Computed values

| formula | symmetry | theory | remark | ΔE_mix vs. P3121 GeO₂ and P3121 TiO₂ [meV per atom] |
|---|---|---|---|---|
| TiGe2O6 | C2 | PBE0 | doubtful: it includes the strain energy of another functional's geometry | -2.955 |